{"formula": "cubic Cu3SbSe4", "sg": "P-43m", "case": "P_Se defect, 1 out of 16", "xc": "DFT-PBEsol", "substitution energy [eV]": 0.60}